Calculated properties

With GGA-PBEsol, we obtain for Ag2CuAl2 (space group R-3m) a N(E) within ~0.2 eV of EF of 0.303 states/eV per atom, an isotropic shear modulus μ (Hill approximation) of 33.15 GPa, a Young's modulus (Voigt–Reuss–Hill average) of 90.70 GPa, an elastic constant C11 of 151.6 GPa, an elastic constant C12 of 100.8 GPa and an elastic constant C13 of 79.16 GPa. Calculations on neutral V_{Ge} in La5Ge2Te (space group Fmmm) (32-atom cell, from the pure elements) with BEEF-vdW (remark: doubtful: it includes the strain energy of another functional's geometry) yield an energy of formation of 2.28 eV. With HSE, we obtain for the (11-20) facet of In2Ga3AsSb4 (space group R3m) (4.4 Å film) a computed energy band gap of 1.67 eV. Calculations on C_{P} in Sr4PSe2 (space group P2_1/m) (1 in 4) with PET-MAD-S 1.6 (machine-learned potential) yield a substitution energy E_sub of 4.28 eV. Calculations on a 2D sheet of ZnIn2S4 (ZIS) with r²SCAN (remark: doubtful) yield a CBM depth below vacuum of 4.14 eV. With rVV10, we obtain for a (0001) film of RhPd (about 9 Å thick ({0001} on the underlying hexagonal axes)) a workfunction of 5.38 eV. With GGA-PBEsol, we obtain for Zn substituting for Ga (site 2 of 3) in ScGa3Al3N7 (space group R3m) (16.7% Zn) (remark: doubtful) a total magnetic moment per cell of 0.251 Bohr magnetons and a maximum site-projected spin moment of 0.071 Bohr magnetons. With GGA-PBEsol, we obtain for Li substituting for Co in MnCo2Sn (space group Fm-3m) (25% Li) a N(E) within ~0.4 eV of EF of 0.523 states/eV per atom, a spin polarization near EF of 15.72 %, a total magnetic moment per cell of 8.784 Bohr magnetons and a maximum site-projected spin moment of 3.197 Bohr magnetons. With GGA-PBEsol, we obtain for neutral V_{Se} (6-fold site) in a sheet of Mg2Al2S2Se3 (36-atom cell) a workfunction of 3.28 eV. With HSE, we obtain for Ca2NbN3 (space group C2/c) (remark: doubtful: it includes the strain energy of another functional's geometry) a formation energy per atom of -1.27 eV per atom. Calculations on MgLaSn (space group I4/mmm) with GGA-PBEsol yield a N(E) within ~0.2 eV of EF of 0.536 states/eV per atom, an isotropic shear modulus μ (Hill approximation) of 34.21 GPa, a Young's modulus (Voigt–Reuss–Hill average) of 84.90 GPa, an elastic constant C11 of 98.07 GPa, an elastic constant C12 of 50.05 GPa and an elastic constant C13 of 20.96 GPa. Calculations on LaPd2Hg2 (space group Fmmm) with r²SCAN+SOC yield a N(E) within ~0.4 eV of EF of 0.523 states/eV per atom.